Calculated properties

In2O3 (amorphous), In atom (bonded to 5 O at 2.04 to 2.16 Å), pristine, quenched model 5 by LAK on r²SCAN geometries (remark: such values missed their lab check, which had only other elements; a learned potential made the glass) => ¹¹⁵In quadrupolar coupling constant C_Q 100 MHz
Σ = 5 (310) symmetric tilt boundary about [001] in fcc copper decorated with substitutional nickel, one Ni atom per 0.20 nm² of GB area, tension normal to the GB at 0 K, lateral lattice parameters fixed, 40-site bicrystal, minimum width 3.6 Å, GB spacing 12 Å by DFT-r2SCAN (remark: not checked against measurements; the boundary hardly binds this guest, so it's unlikely to reach this coverage; too small to tell from the scatter between runs) => relative difference in ideal tensile strength (segregated minus clean boundary) -5.1 %
(Li, Ga) co-doped layered hexagonal ZnO with 16.7% Li and 16.7% Ga on the cation sites, layers held flat, zero stress, one Zn32Li8Ga8O48 special quasirandom structure (SQS) by r²SCAN+rVV10 => effective CN of O 4.3, average bond distance of O to its bonded neighbors 1.997 Å
a-InGaZnO4 model prepared by cooling at 3 K/ps, O atom (neighbours Ga at 1.92 Å (which has 3 O), In at 2.22 Å (6 O), In at 2.24 Å (5 O), In at 2.24 Å (5 O); 2.85 Å from the defect) at an O vacancy holding one H (charge 0; as H on metal; the missing O was bonded to 3 Ga; nearest metals Ga at 1.7 Å, Ga at 1.9 Å, Ga at 2.2 Å, Ga at 3.0 Å and Zn at 3.4 Å) by DFT-r2SCAN (remark: not checked against measurements; a learned potential made the glass; this form is never the stable one in HSE06) => ¹⁷O Fermi contact term -35.4 MHz, smallest-magnitude principal value of the ¹⁷O hyperfine tensor -26.4 MHz, intermediate-magnitude principal component of the oxygen-17 hyperfine interaction -26.7 MHz, largest-magnitude ¹⁷O A-tensor principal component -53.2 MHz
reaction Rh(CH2CHCH2)(CO)2* → Rh(CO)2* + CH2CHCH2* on Si-terminated MnP-type RhSi(011) (axes b < a < c) precovered with 3.8 CH2CHCH2 per nm², periodic surface cell of 1.58 square nanometres by harmonic transition-state theory on r²SCAN+rVV10//rev-vdW-DF2 (remark: the same calculation in rev-vdW-DF2 missed its lab check on clean surfaces' barriers; the layer has a lower arrangement that the search missed; the saddle has no imaginary mode on a rigid slab; the surface itself rearranges; may be too fast, as any rise to the separated fragments isn't counted) => log10(kf/s⁻¹) at 200 °C 9.2, log10(kf/s⁻¹) at 300 °C 10.2, log10(kf/s⁻¹) at 400 °C 10.8
α-Al2O3 [R-3c], Si on Al's site next to Y on Al's site, charge 0, spin 1/2, about C3 symmetry, nucleus: Al with 6 O at 1.77 to 2.11 Å, 2.91 Å from the atom with the most spin, mean of 3 alike by r²SCAN on HSE06 geometries (remark: this charge is never the stable one) => quadrupole coupling constant CQ(²⁷Al) -7.88 MHz, integrated spin magnetization in the atom's Voronoi volume -0.001 electrons
trinickel silicide [Pm-3m, #221], vacancy-assisted silver migration, substitutional on the Ni site, paired with V_Ni by optB86b-vdW on r²SCAN geometries (remark: not checked against measurements; an upper bound; activation energies built on it missed their lab check) => migration barrier in all three dimensions 1.14 eV, highest transition-state energy among the impurity hops, referenced to the ground-state impurity–vacancy complex 0.43 eV
wurtzite aluminum nitride [P63mc, #186], sulfur atom occupying a nitrogen lattice site paired with a carbon atom occupying a nitrogen lattice site (SN–CN), charge +1, spin 1/2, about Cs symmetry, nucleus: S with 4 Al at 2.21 to 2.30 Å, part of the defect, 2.96 Å from the atom with the most spin by DD-PBE0 on HSE06 geometries (remark: the isotropic part lacks core polarization) => A_iso(³³S) 30.7 MHz, dipolar part T of the ³³S hyperfine tensor (A∥ = A_iso + 2T) 7.88 MHz